First-principles data

According to HSE, Pb3BiAuS5 (space group Cm) has a theoretical band gap of 1.27 eV.